Computed values

GaAlY$_{2}$O$_{6}$ (R$\bar{3}$, #148)
functional: HSE06@PBE
calculated band-gap energy: 6.87 eV

sinoite (Si$_{2}$N$_{2}$O), F atom occupying an O lattice site, 1 of 6 replaced
functional: PBE+D3(BJ)
net spin magnetization integrated over the cell: 0.999 μB
maximum atom-resolved spin moment: 0.149 μB

ordered Hf$_{0.75}$Zr$_{0.25}$O$_{2}$ (P$\bar{4}$2m, #111), neutral O monovacancy (next to 2 Hf), pure-element reservoirs, 24-atom supercell
functional: SevenNet-l3i5 (machine-learned potential)
energy of formation: 6.37 eV

Sn$_{2}$CGe (P$\bar{4}$m2, #115)
functional: optB88-vdW
DOS within ~0.4 eV of E$_{F}$: 0.216 states/eV per atom